First-principles data

Within r²SCAN+rVV10, the La2Ba2Se5(131) surface in Cmcm, orthorhombic is found to have a specific surface energy of 0.60 J m-2.